Computed values

Task: estimate the HSEsol result for NaMo3Se3 in #176.
Answer: net magnetization 0.00 Bohr magnetons per atom

Q: What does r²SCAN give for AlPO4 in P-1?
A: The net magnetization is 0.00 Bohr magnetons per atom.

Q: What does r2SCAN+U+rVV10 give for CoCrCl6 in R3?
A: The net magnetization is 0.38 Bohr magnetons per atom.

Q: What does HSE06 give for SiN in #36?
A: The net magnetization is 0.00 Bohr magnetons per atom.